Computed values

At the GGA-PBE level, tetragonal HfTiS₄ (I4̄m2) (+1% biaxial strain in the (100) plane) shows a V/N of 23 Å³/atom.
At the SevenNet-0 (machine-learned potential) level, orthorhombic ZrGeO₄ (Cmmm) shows a lowest ω_opt(Γ) (< 0 if imaginary) of 134.9 cm⁻¹.